First-principles data

Calculations on a Be–Be defect pair (Be_B–Be_B) in BN in F-43m, No. 216 (charge -1, spin 1/2, about C2v symmetry, nucleus: B with 4 N at 1.49 to 1.58 Å, 1.49 Å from the atom with the most spin, mean of 2 alike) with hybrid DFT (HSE06) (remark: in a test radical the isotropic part was over 25% off the all-electron value) yield a boron-11 hyperfine tensor eigenvalue closest to zero of -12.9 MHz, an intermediate-magnitude principal value of A(¹¹B) of -17.4 MHz, a ¹¹B hyperfine tensor eigenvalue of largest magnitude of -18.8 MHz and a core-polarization contribution to the ¹¹B isotropic hyperfine coupling constant of 1.77 MHz.